Simulation summary

Task: estimate the PET-MAD-S 1.6 (machine-learned potential) result for a neutral missing lanthanum atom (v<sub>La</sub>) in hexagonal LaPt<sub>2</sub>Ag<sub>3</sub> (P6/mmm, #191) (supercell size: 36 atoms, reference: pure elements).
Answer: ΔE<sub>f</sub> 4.9 eV

Task: estimate the PET-OMat-S (machine-learned potential) result for the (010) surface plane of orthorhombic ScRh<sub>6</sub>Ga<sub>5</sub> (Cmmm, #65) (19.2 Å thin film).
Answer: specific surface energy 1.2 J/m2

Q: What does DFT (r2SCAN) give for a neutral Sn-on-Ti antisite (next to 4 S and 2 Se) in a sheet of TiSnS3Se (36-atom cell) (remark: doubtful)?
A: The EA is 5.6 eV.

Q: What does DFT (r2SCAN) give for the (110) surface of ZrAu (P4/mmm) (10.7 Å film)?
A: The specific surface energy is 1.5 J/m2.

Q: What does DFT (r2SCAN) give for a neutral Ge vacancy (site 1 of 2) in SnGe3Si6 (I-4m2) (30-atom cell)?
A: The calculated HOMO-LUMO energy gap ΔE<sub>HL</sub> is 0.000 eV.

Task: estimate the HSE06+D3 result for a sheet of HfZrTiS6 (Cm) (1L nanosheet).
Answer: EA 5.3 eV

Q: What does LAK give for a neutral missing platinum atom (v<sub>Pt</sub>) (next to 1 Pt and 7 Sn) in rhombohedral Pt<sub>3</sub>Sn<sub>4</sub> (R-3m, #166) (28 atoms per supercell)?
A: The DOS near E<sub>F</sub> (about ±0.4 eV) is 0.332 states/eV per atom.

Task: estimate the r2SCAN+rVV10 result for platinum at the germanium position (Pt<sub>Ge</sub>) in rhombohedral GeBi<sub>2</sub>Te<sub>4</sub> (R-3m, #166) (on 1 of 4 sublattice sites).
Answer: unit-cell edge length a 4.315 angstrom, c-axis lattice parameter 41.77 angstrom, average bond length at the dopant site (6 nearest neighbors) 2.824 angstrom and change in average atomic volume -1.622 %

Task: estimate the hybrid DFT (HSE06) result for the (100) surface plane of tetragonal Ti<sub>3</sub>Ag (P4/nmm, #129) (4.3 Å thin film) (remark: doubtful: the cell's symmetry or starting geometry may have kept it from a lower structure).
Answer: work function φ 3.5 eV

Task: estimate the PET-OMAD-S (machine-learned potential) result for a neutral missing scandium atom (v<sub>Sc</sub>) (15-fold site) in hexagonal Sc<sub>5</sub>As<sub>3</sub> (P6<sub>3</sub>/mcm, #193) (48-atom cell, Sc-rich growth conditions).
Answer: ΔE<sub>f</sub> 2.1 eV

Q: What does DFT-LDA give for Te substituting for I (site 2 of 2) in Na5BrI4 (I4/mmm) (1 in 12)?
A: The cell spin magnetic moment is 1 μ_B and the maximum atom-resolved spin moment is 0.734 μ_B.

Q: What does hybrid DFT (HSE06) give for the (010) surface plane of orthorhombic Cd<sub>3</sub>Zn<sub>2</sub>SeTe<sub>4</sub> (Imm2, #44) (8.8 Å thin film)?
A: The calculated band gap is 2.1 eV.